DFT results

According to harmonic transition-state theory on rev-vdW-DF2, CH3CH(CH3)OH* → CH3CH(CH3)O* + H* on Ru(0001) precovered with 4.9 C2H5/nm² (lateral cell area: 1.02 nm²) (remark: this method missed its lab check on clean surfaces' barriers; the layer has a lower arrangement that the search missed; the search may have missed a lower arrangement of the layer; any barrier to entering the layer is left out; may be too fast, as any rise to the separated fragments isn't counted) has a log10(reaction probability per collision from the gas) at 300 °C, site blocking by the layer ignored of -3.4. According to harmonic transition-state theory on optB88-vdW//rev-vdW-DF2, the reaction Rh(MeCp)(chd)* → Rh(chd)* + (MeCp)* on Rh(111) precovered with 10.2 H per nm² (1.57 nm² cell, chd: 1,3-cyclohexadiene) (remark: the same calculation in rev-vdW-DF2 missed its lab check on clean surfaces' barriers; the path may rise further; any barrier to entering the layer is left out; only an estimate, as no saddle converged; may be too fast, as any rise to the separated fragments isn't counted) has a log10(reaction probability per collision from the gas) at 300 °C, site blocking by the layer ignored of 0.0. According to harmonic transition-state theory on rev-vdW-DF2, the reaction MoCp2Cl2* → MoCp2Cl* + Cl* on Mo(110) precovered with 11.4 Si per nm² (lateral cell area: 1.75 nm²) (remark: this method missed its lab check on clean surfaces' barriers; may be too fast, as any rise to the separated fragments isn't counted) has a base-10 logarithm of the reactive sticking coefficient at 300 °C of 0.0.